Calculations on the etch reaction 1/2 Ga2O3(s) + 3 Hacac(g) → Ga(acac)3(g) + 1.5 H2O(g) of bulk crystalline Ga$_{2}$O$_{3}$ in C2/m with ωB97M-V//r²SCAN+rVV10 (remark: only r2SCAN+rVV10 has a lab check's verdict) yield an overall reaction energy per removed atom of -0.14 eV.
Calculations on rock salt scandium monoantimonide (after r2SCAN structural relaxation) with LAK (remark: without dispersion, so weakly bound layers or chains may lie too far apart) yield a product of bulk resistivity and electron mean free path, ρ₀λ, for constant mean free path of 47.3 ×10⁻¹⁶ Ω m².
With DD-r²SCAN, we obtain for the $\mathrm{Y_{Hf}}$ defect in baddeleyite-type hafnium(IV) oxide (total magnetic moment 2 μB for q = +1 and 1 μB for q = 0) (remark: the same atoms are lower as another defect; the carrier changes its orbital on the way; the host also self-traps holes; from an extrapolated curve; such barriers missed their lab check, and real ones can be far lower) a height of the crossing point above the initial-state minimum in the configuration coordinate diagram, hole capture at q = 0 of 0.05 eV and an activation barrier for capture of a hole at charge 0, Marcus model of 0.05 eV.
With r²SCAN+rVV10, we obtain for Hf$_{0.5}$Zr$_{0.5}$O$_{2}$ in the monoclinic P21/c phase with cation-site fractions of 12.5% La and 6.25% Ti and a compensating O-site vacancy fraction of 3.12% (zero stress, one Hf$_{13}$Zr$_{13}$La$_{4}$Ti$_{2}$O$_{62}$ special quasirandom structure (SQS)) (remark: not checked against measurements) a minimum pseudocubic lattice parameter of 5.164 Å, a middle pseudocubic lattice parameter of 5.213 Å and a largest of the three pseudocubic cell lengths of 5.341 Å.
Calculations on the S–Cr pair (neutral atoms, isolated) (for the lowest-energy unrestricted determinant found) with scalar-relativistic ωB97M-V (remark: unlike r2SCAN's) yield a N↑ − N↓ at 0.4 Å separation of 0.00, a N↑ − N↓ at 0.8 Å separation of 2, a N↑ − N↓ at 0.9 Å separation of 2, a N↑ − N↓ at 1 Å separation of 4, a N↑ − N↓ at 1.2 Å separation of 2 and a N↑ − N↓ at 1.4 Å separation of 2.
With CCSD(T)//PBE0-D3(BJ), we obtain for the gas-phase reaction Ga(OtBu) → Ga(OH) + Me2C=CH2 (remark: not checked against measurements) an enthalpy of activation at 298 K (one step) of 260.8 kJ/mol.
Calculations on ZnO (space group P6_3mc) doped with 5.9×10²⁰ cm⁻³ of Sb replacing 1.39% of the Zn atoms (periodic dopant array, charge state q = 0, cell fixed to the undoped r2SCAN lattice, local symmetry 3m, no SOC) with TASK on r²SCAN geometries (remark: the same calculation in HSE06 missed its lab check; another form is close in energy, and other methods may prefer it) yield a m$_{opt}$,∥c (undoped host, RBA, matched electron concentration) of 0.386 m_0 and a basal-plane (⊥ c) electron conductivity mass of the pristine host under equivalent rigid-band n-type doping of 0.404 m_0.
Calculations on TiO$_{2}$(110) (rutile, initially clean) following 1:2 O-to-Br exchange of 2.6 O/nm² (1.15 nm² slab cell) with r²SCAN+rVV10 (remark: a rebuilt layer, which a real surface needn't reach; sensitive to the slab's thickness) yield a pre-modification mean Bader charge of surface Ti that becomes bonded to 1 added Br of 2.33 e, a mean net atomic charge (Bader) after modification, surface Ti with 1 added Br neighbours of 2.27 e, a pre-modification average Ti–O back-bond distance (bonds that remain unbroken) at surface Ti sites that bind 1 added Br of 1.973 Å and a mean Ti–O back-bond length after modification, intact back bonds of surface Ti bonded to 1 added Br of 1.968 Å.
With r²SCAN+rVV10, we obtain for 1,3-dimethylimidazol-2-ylidene adsorbed on bare (0001) face of ruthenium (in-plane cell area 1.01 nm²) a nearest-neighbor distance from the molecule's N to surface Ru of 2.07 Å, a nearest-neighbor distance from the molecule's C to surface Ru of 2.12 Å, a largest relative N–C bond length change (elongation) in the adsorbed molecule of 7 % and a net Bader charge of the adsorbed molecule of -0.50 e.
With DD-PBE0, we obtain for the nitrogen-on-oxygen substitutional defect in amorphous indium-gallium-zinc oxide (In:Ga:Zn molar ratio of 2:2:1) (O site, d(Ga–O) = 1.86, 1.92 Å and d(In–O) = 2.17 Å in the defect-free cell) (remark: a learned potential made the glass; not checked against measurements, and a related check on crystals missed; a single hole may be bound too weakly; one site in one model) a defect correlation energy U_eff of 0.25 eV.
With HSE06 on r²SCAN geometries, we obtain for a Ga atom (neighbours O at 1.86, 1.94, 1.97 and 2.14 Å; H at 1.61 Å; nearest metal Ga at 2.94 Å; 1.61 Å from the defect) at an O vacancy holding one H (charge +1; as H on metal; the missing O was bonded to 3 Ga; nearest metals Ga at 1.9 Å, Ga at 2.3 Å, Ga at 2.3 Å, Zn at 2.5 Å and Ga at 3.4 Å) in amorphous In-Ga-Zn oxide (In:Ga:Zn = 1:2:1) (remark: such values missed their lab check; a learned potential made the glass; the sign means little, as η is near 1) a ⁷¹Ga quadrupolar coupling constant C_Q of -15.1 MHz and an electric field gradient asymmetry parameter of 0.99.
With ωB97M-V//ωB97X-D3(BJ), we obtain for Cl atom elimination from InH$_{2}$Cl upon gas-phase electron capture to leave the InH$_{2}$⁻ anion (remark: not checked against measurements) a 0 K thermochemical limit for the reaction of 2.86 eV.
Calculations on the aqueous cleavage of the Si-Sn bond of SiH2(OH)-SnH3 (a cluster model of SiGeSn) by HF2⁻ (3 further explicit waters, etchant at 1 mol/L, direct path with no adduct) with ωB97M-V/SMD//B3LYP-D4 (remark: this method missed its lab check; the change with temperature is unreliable) yield a Gibbs free energy barrier at 80 °C (largest rise from the reactants or any preceding minimum) of 67.8 kJ/mol and a log10 of the reaction rate per bond in 1/s from the Eyring equation at 80 °C with 1 M etchant of 2.8.
With r²SCAN with a full core hole, we obtain for an O atom (of a hydroxyl; neighbours Ga at 1.97 Å (which has 5 O), Zn at 2.10 Å (4 O), Zn at 2.21 Å (4 O); H at 0.971 Å; 0.97 Å from the defect) at interstitial H (charge +1; as a hydroxyl; nearest metals Ga at 2.3 Å, Zn at 2.4 Å, Zn at 2.5 Å, Zn at 2.6 Å and In at 3.1 Å) in In-Ga-Zn oxide (amorphous, 1:1:2 metal atomic ratio) (remark: such values missed their lab check; a learned potential made the glass) an O K-edge onset energy relative to that of the same atom in the defect-free cell of 1.46 eV and an O K-edge NEXAFS centroid shift referenced to the same atom without the defect of 0.44 eV.
With B3LYP-D4/C-PCM with 12 explicit outer waters, we obtain for the monocation [Hg(CH$_{3}$N$_{5}$)(OH)(H$_{2}$O)$_{2}$]⁺ in water solution (seesaw, singlet, ligand bound by 1 ring N, protonated at ring N; ligand, in any protonation state: 5-aminotetrazolate) a ⟨r(Hg–N_ring)⟩ of 2.091 Å, a mean mercury–oxygen distance for coordinated OH⁻ of 2.039 Å, a mean Hg–O(aqua) distance of 2.742 Å, a number of H-bonds donated to outer-shell waters of 6 and a number of H-bonds accepted from outer-shell waters of 3.
With HSE06 ΔSCF on r²SCAN+rVV10 geometries, we obtain for a C atom (in C4H10Al; bonded to 3 H and C; one of 2 alike) of reacted AlEt3 (split into C4H10Al (on O) and C2H5 (on Si)) on am-SiO$_{2}$ with a surface OH concentration of 4.1 per nm² (θ = 0.69 nm⁻²) (remark: its lab check passed, but had no case like this; one small patch, and a learned potential made the glass; the surface is metastable, as it has a lower form; other products may be lower) a C 1s BE (vs. E$_{vac}$ of the adsorbate-free surface, one-point calibration to experiment) of 289.93 eV.